Calculated properties

[r²SCAN+U] LaCuMgFeO6 (space group Pc): average QTAIM atomic volume of La = 16.9 Å³, average QTAIM atomic volume of Cu = 8.6 Å³, average QTAIM atomic volume of Mg = 5.2 Å³, average QTAIM atomic volume of Fe = 6.8 Å³, average QTAIM atomic volume of O = 12.3 Å³
[r²SCAN+U] CsRb2NpBr6 (space group P21/c): average QTAIM atomic volume of Cs = 40.0 Å³, average QTAIM atomic volume of Rb = 30.7 Å³, average QTAIM atomic volume of Np = 22.2 Å³, average QTAIM atomic volume of Br = 46.1 Å³
[r²SCAN+U+rVV10] Tl2Cu2MnBr6 (space group C2/m): average QTAIM atomic volume of Tl = 32.3 Å³, average QTAIM atomic volume of Cu = 15.2 Å³, average QTAIM atomic volume of Mn = 12.1 Å³, average QTAIM atomic volume of Br = 33.3 Å³
[r2SCAN meta-GGA] Sc2IrPt (space group P4/mmm): average QTAIM atomic volume of Sc = 9.8 Å³, average QTAIM atomic volume of Ir = 24.5 Å³, average QTAIM atomic volume of Pt = 24.5 Å³
[r2SCAN meta-GGA] Ca13Pd2 (space group P-1): average QTAIM atomic volume of Ca = 33.2 Å³, average QTAIM atomic volume of Pd = 67.4 Å³
[r2SCAN meta-GGA] Sr2CaAlO4F (space group Fmmm): average QTAIM atomic volume of Sr = 15.6 Å³, average QTAIM atomic volume of Ca = 11.5 Å³, average QTAIM atomic volume of Al = 3.5 Å³, average QTAIM atomic volume of O = 15.4 Å³, average QTAIM atomic volume of F = 12.5 Å³
[r2SCAN meta-GGA] Ba2CuTaO6 (space group Fm-3m): average QTAIM atomic volume of Ba = 20.6 Å³, average QTAIM atomic volume of Cu = 8.0 Å³, average QTAIM atomic volume of Ta = 8.9 Å³, average QTAIM atomic volume of O = 12.2 Å³
[r2SCAN meta-GGA] Ti2NbMo (space group F-43m): average QTAIM atomic volume of Ti = 12.1 Å³, average QTAIM atomic volume of Nb = 19.2 Å³, average QTAIM atomic volume of Mo = 24.0 Å³
[r2SCAN meta-GGA] Mn2ZnC (space group R3m): average QTAIM atomic volume of Mn = 10.4 Å³, average QTAIM atomic volume of Zn = 15.6 Å³, average QTAIM atomic volume of C = 9.3 Å³
[r²SCAN+rVV10] C11H13ClN2O (space group P-1): average QTAIM atomic volume of C = 10.1 Å³, average QTAIM atomic volume of H = 5.7 Å³, average QTAIM atomic volume of O = 16.6 Å³, average QTAIM atomic volume of N = 10.8 Å³, average QTAIM atomic volume of Cl = 35.0 Å³
[r2SCAN meta-GGA] Mg2Pd5ZnB2 (space group P4/mbm): average QTAIM atomic volume of Mg = 5.6 Å³, average QTAIM atomic volume of Pd = 18.8 Å³, average QTAIM atomic volume of Zn = 12.3 Å³, average QTAIM atomic volume of B = 8.3 Å³
[r2SCAN meta-GGA] CaPd6In6 (space group Immm): average QTAIM atomic volume of Ca = 14.2 Å³, average QTAIM atomic volume of Pd = 19.2 Å³, average QTAIM atomic volume of In = 19.9 Å³